Simulation summary

| compound | symmetry | method | density of states within about 0.2 eV of the Fermi level [states/eV per atom] |
|---|---|---|---|
| Zr5Si (zirconium silicide) | Cmmm, orthorhombic | r²SCAN+SOC | 1.257 |